the second transition state in the aqueous cleavage of the Si-N bond of SiF3-NHCH3 (a cluster model of SiCN) by HF, 3 further explicit waters, etchant at 1 mol/L, associative path; at this point: 2 H transfers by ωB97M-V/SMD//B3LYP-D4 → Si-N Wiberg bond order (bond to the leaving group) 0.72, intrinsic atomic orbital charge on the central Si 2.01 e, intrinsic atomic orbital charge on the leaving N -0.85 e
IM2 along the aqueous-phase pathway for Si–N bond breaking by the OH⁻ anion in the Si(NH2)2(OH)-NHSiH3 cluster model of silicon nitride, 4 further explicit waters, etchant at 1 mol/L, associative path; at this point: adduct by ωB97M-V/SMD//B3LYP-D4 → Si-N Wiberg bond order (bond to the leaving group) 0.72, intrinsic atomic orbital charge on the central Si 1.76 e, intrinsic atomic orbital charge on the leaving N -1.19 e